Computed values

PBE run on monoclinic ordered ZnS0.6Se0.4 (No. 8), uniaxial strain ∥ [001]: +3% finished: calculated E_gap = 1.38 eV
PBE+D3 run on rhombohedral Sb2Se2Te (No. 166), under biaxial strain of +1% in the (0001) plane finished: calculated E_gap = 0.17 eV